First-principles data

- bixbyite In2O3 (Ia-3), vacancy of In, charge +1, spin 1, on the In site with 6 O at a mean 2.19 Å, about C1 symmetry, nucleus: In with 6 O at 2.12 to 2.47 Å, 4.17 Å from the atom with the most spin, mean of 2 alike: PBEsol on HSE06 geometries (remark: a lower, rearranged state exists; the state is in doubt; the isotropic part lacks core polarization) Fermi contact hyperfine parameter a of ¹¹⁵In -18.6 MHz, ¹¹⁵In dipolar hyperfine coupling T (A∥ = A<sub>iso</sub> + 2T) 0.41 MHz
- InGaZnO4 (P2/m), Si on Ga's site next to a vacancy of In, Ga and Zn ordered in rows, charge -1, spin 1/2, on the In site with 6 O at a mean 2.19 Å, about C1 symmetry, nucleus: In with 6 O at 2.14 to 2.24 Å, 5.06 Å from the atom with the most spin: PBEsol on HSE06 geometries (remark: the isotropic part lacks core polarization) Fermi contact hyperfine parameter a of ¹¹⁵In -5.61 MHz, ¹¹⁵In dipolar hyperfine coupling T (A∥ = A<sub>iso</sub> + 2T) 0.24 MHz